Calculated properties

Calculations on MgHg2Te3 (Cc) with r2SCAN yield an electronic permittivity by r2SCAN of 9.39.